Calculated properties

K8Ba8Nb8PoS31 (Pm) / mBJ / calculated band gap in mBJ 2.26 eV
Mg3Te12TlZn8 (P1) / mBJ / calculated band gap in mBJ 0.51 eV